Formula; Symmetry; Case; Theory; Calculated widest gap in the density of states around EF [eV]; Calculated energy gap between occupied and unoccupied states [eV]
Ba3WO6; C2/m; Se substituting for O (3-fold site), 1 in 24; r²SCAN+D3(BJ)-ATM; 2.782; 2.782